Crystal  Case  Method  Remark  Minimum Cu–Cu bond length [Å]  Longest Cu–Cu bond length [Å]  Shortest Cu–O bond length to the adsorbate [Å]  Length of the longest copper–oxygen bond to the adsorbed species [Å]
clean Cu(100) surface  surface Cu atom (bonded to 8 Cu, and to 2 O of the adsorbate; 0.1 Å above the adsorbate-free surface's top heavy atom; one of 2 alike) beside reacted O3 (split into O (on Cu) and O2 (on Cu)), coverage 0.99 per nm²  r2SCAN+rVV10  other products may be lower  2.49  2.66  2.00  2.02